Calculated properties

ligand dissociation step RuO(Me-amd)(ad) → RuO(ad) + Me-amd(ad) on ruthenium (0001), Me-amd: N,N'-dimethylacetamidinate by rev-vdW-DF2 -> r(Ru···N) of the scissile bond in the transition structure 2.39 Å, magnitude of the imaginary frequency at the transition state in the rigid-slab approximation 123 cm⁻¹, net Bader charge on the adsorbate in the activated complex -0.34 e, zero-point energy correction to the forward activation energy 0.00 eV